[G0W0@r2SCAN] orthorhombic calcium titanium trioxide (Pnma): offset of the lowest direct bandgap above the fundamental bandgap in one-shot GW before excitonic corrections = 0.00 eV
[G0W0@r2SCAN] Ca2Hf3O8 (C2/m): offset of the lowest direct bandgap above the fundamental bandgap in one-shot GW before excitonic corrections = 0.15 eV
[G0W0@r2SCAN] half-Heusler yttrium palladium bismuthide: offset of the lowest direct bandgap above the fundamental bandgap in one-shot GW before excitonic corrections = 0.00 eV
[G0W0@r2SCAN] Zn8SbO14B2H3 (C2): offset of the lowest direct bandgap above the fundamental bandgap in one-shot GW before excitonic corrections = 0.00 eV
[G0W0@r2SCAN] ZrMo2O8 (C2/c): offset of the lowest direct bandgap above the fundamental bandgap in one-shot GW before excitonic corrections = 0.12 eV
[G0W0@r2SCAN] rutile titanium(IV) oxide (P42/mnm): offset of the lowest direct bandgap above the fundamental bandgap in one-shot GW before excitonic corrections = 0.00 eV
[G0W0@r2SCAN] In2C3N6 (R-3c): offset of the lowest direct bandgap above the fundamental bandgap in one-shot GW before excitonic corrections = 0.00 eV
[G0W0@r2SCAN] AlTaO4 (Pbcn): offset of the lowest direct bandgap above the fundamental bandgap in one-shot GW before excitonic corrections = 0.14 eV
[G0W0@r2SCAN] Zn3CdS4 (P-43m): offset of the lowest direct bandgap above the fundamental bandgap in one-shot GW before excitonic corrections = 0.00 eV
[G0W0@r2SCAN] dithiobiurea (C2/c): offset of the lowest direct bandgap above the fundamental bandgap in one-shot GW before excitonic corrections = 0.15 eV
[G0W0@r2SCAN] NbCa2O4Cl (Pbcm): offset of the lowest direct bandgap above the fundamental bandgap in one-shot GW before excitonic corrections = 0.08 eV
[G0W0@r2SCAN] InZn3AgS5 (P1): offset of the lowest direct bandgap above the fundamental bandgap in one-shot GW before excitonic corrections = 0.00 eV
[G0W0@r2SCAN] Ga2ZnSiAs4 (I-42m): offset of the lowest direct bandgap above the fundamental bandgap in one-shot GW before excitonic corrections = 0.00 eV
[G0W0@r2SCAN] GaNbO4 (C2/m): offset of the lowest direct bandgap above the fundamental bandgap in one-shot GW before excitonic corrections = 0.21 eV
[G0W0@r2SCAN] Lu2O4 (C2/m): offset of the lowest direct bandgap above the fundamental bandgap in one-shot GW before excitonic corrections = 0.10 eV
[G0W0@r2SCAN] Mg5Te4S (I-4m2): offset of the lowest direct bandgap above the fundamental bandgap in one-shot GW before excitonic corrections = 0.00 eV